Q: What does r²SCAN give for Ca3IrGa3 [C2/m]?
A: The electric field gradient V_zz at Ir is 8.27 ×10²¹ V/m², the asymmetry parameter η of the Ir EFG tensor is 0.75, the modulus of the iridium nuclear quadrupole coupling e²Qq/h is 163 MHz and the highest pure quadrupole resonance frequency of iridium is 89.0 MHz.